DFT results

crystal, symmetry, case, theory, result
Nb1 Se4 V1, "Cmmm, orthorhombic", under biaxial strain of -1% in the (001) plane, MS2, magnetic moment 0.27 μ_B/atom
PtGe2, Cmce, -, r2SCAN, mass density 10.78 g cm⁻³; mean distance to the closest neighbouring atom 2.576 Å; a-axis length 11.62 Å; b-axis lattice constant 6.015 Å; c 6.000 Å; mean distance d_avg of the 9 nearest atoms from the Pt site 2.659 Å